Q: What does SOGGA give for La2LuScO6 in P-6m2, no. 187?
A: The hole effective mass (harmonic mean over directions) is 1.617 mₑ.

Q: What does DFT (PBEsol) give for Ti5Pt4NiGe5 in R3m, no. 160 (pressurized to 3 GPa)?
A: The hole effective mass (harmonic mean over directions) is 0.812 mₑ.

Q: What does r2SCAN+D3(BJ) give for C4Cl4S3 in P-1, no. 2 (pressurized to 2 GPa)?
A: The hole effective mass (harmonic mean over directions) is 3.220 mₑ.

Task: estimate the rVV10 result for C2H12B2N2 in P21/c, no. 14.
Answer: hole effective mass (harmonic mean over directions) 1.989 mₑ